compound, space group, case, functional, density of states within about 0.4 eV of the Fermi level [states/eV per atom]
tetragonal AgGa₆La, P4/mmm, "neutral La-site vacancy (V_La), 32-atom cell", DFT (PBEsol), 0.314
trigonal Ba₃In₄Sr₂, P3̄m1, "Na incorporated on the Sr sublattice (Na_Sr), 1 in 8", hybrid DFT (HSE06), 0.640